First-principles data

PET-OMAD-S+D3(BJ) (machine-learned potential) predicts that rhombohedral NbKO3 (uniaxial [1-100] strain of +1%) (remark: doubtful: the cells may differ in a second way, such as a distortion that only some of them made, so their differences needn't come from the stated change) has a strain energy Es of -0.011 meV/atom and a σ (uniaxial, tension positive) of 1.092 GPa.

PET-MAD-S 1.6 (machine-learned potential) predicts that Al2Ga3AsSb4 [R3m] (uniaxial [0001] strain of -2.4%) has a strain energy Es of 4.998 meV/atom and a σ (uniaxial, tension positive) of -2.347 GPa.